Calculated properties

MnFePtAl3 (No. 139) by BEEF-vdW (remark: doubtful: it includes the strain energy of another functional's geometry) → Fe2PtAl3–Mn2PtAl3 mixing energy (P4/mmm endmembers as reference) 11.57 meV per atom